First-principles data

r2SCAN+rVV10 run on a 5-layer stack of MoS2 in AbA BcB CaC AcA BaB stacking, sites lettered from the bottom, anions in capitals (remark: not checked against measurements) finished: conduction band minimum relative to the vacuum above (at K) = -4.439 eV, share of the conduction band minimum on layer 1 from the bottom = 100 %, share of the conduction band minimum on layer 2 from the bottom = 0.00 %, share of the conduction band minimum on layer 3 from the bottom = 0.00 %, share of the conduction band minimum on layer 4 from the bottom = 0.00 %, share of the conduction band minimum on layer 5 from the bottom = 0.00 %